Simulation summary

compound  system  theory  remark  result
InGaZnO4 (R3m) with V on 11.1% of the Ga sites (1.4×10²¹ cm⁻³)  crystal with Ga and Zn in separate layers, periodic array of neutral dopants, at the undoped r2SCAN lattice, a competing form, site symmetry m  r²SCAN  not checked against measurements  energy relative to the preferred form with site symmetry m 0.00 eV; mean nearest-neighbor distance of V 1.959 Å; shortest nearest-neighbor distance of V 1.921 Å; longest nearest-neighbor distance of V 2.060 Å; displacement of V from the lattice site 0.07 Å; magnetic moment per dopant 1.93 μB
4H-SiC (P63mc) with Se on 6.25% of the Si sites (3.0×10²¹ cm⁻³)  periodic array of neutral dopants, site beside 4 C (quasi-cubic), at the undoped r2SCAN lattice, second-lowest competing form, moved to the site beside 4 C (hexagonal), site symmetry 3m  r²SCAN  not checked against measurements  energy relative to the preferred form with site symmetry m 0.34 eV; mean nearest-neighbor distance of Se 2.077 Å; shortest nearest-neighbor distance of Se 2.026 Å; longest nearest-neighbor distance of Se 2.229 Å; displacement of Se from the lattice site 0.06 Å